Simulation summary

When MgRhCu2 (P4/mmm) is calculated with r2SCAN meta-GGA, the average Mg Bader charge is 1.59 e, the average Rh Bader charge is -1.02 e and the average Cu Bader charge is -0.29 e.
When Cu8Zn3 (C2/m) is calculated with r2SCAN meta-GGA, the average Cu Bader charge is -0.08 e and the average Zn Bader charge is 0.22 e.
When Rb2MgV3F12 (C2/m, monoclinic) is calculated with r2SCAN+U, the average Rb Bader charge is 0.94 e, the average Mg Bader charge is 1.80 e, the average V Bader charge is 1.98 e and the average F Bader charge is -0.80 e.
We ran r2SCAN meta-GGA on TiTaGe2As2 (P4mm, tetragonal) and found that its average Ti Bader charge is 1.42 e, its average Ta Bader charge is 1.33 e, its average Ge Bader charge is -0.48 e and its average As Bader charge is -0.89 e.
When Y4GeSb2As (P2/m) is calculated with r2SCAN+rVV10, the average Y Bader charge is 1.73 e, the average Ge Bader charge is -1.86 e, the average Sb Bader charge is -1.62 e and the average As Bader charge is -1.83 e.
When Ac6PuO12 (R-3, rhombohedral) is calculated with r2SCAN+U, the average Ac Bader charge is 2.26 e, the average Pu Bader charge is 2.65 e and the average O Bader charge is -1.35 e.
We ran r2SCAN meta-GGA on EuRhF6 (Fm-3m, cubic) and found that its average Eu Bader charge is 2.27 e, its average Rh Bader charge is 1.82 e and its average F Bader charge is -0.68 e.
When ZrMnZn11 (C2/m, monoclinic) is calculated with r2SCAN meta-GGA, the average Zr Bader charge is 1.45 e, the average Mn Bader charge is 0.28 e and the average Zn Bader charge is -0.16 e.